DFT results

formula; system; functional; remark; log10 of the forward rate per vacant site (s⁻¹) from the gas at a reactant partial pressure of 1 Torr and 250 °C; log10 of the forward rate per vacant site (s⁻¹) from the gas at a reactant partial pressure of 1 Torr and 600 °C; log₁₀[k(25 °C)/s⁻¹] for reaction from the adsorbed complex; log₁₀[k(250 °C)/s⁻¹] for reaction from the adsorbed complex; log₁₀[k(600 °C)/s⁻¹] for reaction from the adsorbed complex
α-quartz SiO2(10-10) with 7.6 vicinal silanols per nm²; "etch step (*O)SiF3 + H2O(g) → *OH + SiF3(OH)(g) (H2O breaking the last Si-O back bond; once the site has reacted with 2 HF), 1.31 nm² cell"; transition-state theory on r2SCAN+rVV10; this method missed its lab check on barriers; -3.6; -1.6; -8.0; 0.5; 4.9